Within r2SCAN, a H_i-N_O pair in rutile germanium dioxide (P4_2/mnm, No. 136) (charge 0, Cs symmetry, atom: the defect's H, with 1 N as neighbours) is found to have a distance H···O (to the nearest acceptor that the N-H faces) of 1.98 Å, a distance N···O (to the nearest acceptor that the N-H faces) of 2.98 Å and an angle N-H···O (to the nearest acceptor that the N-H faces) of 169 degrees.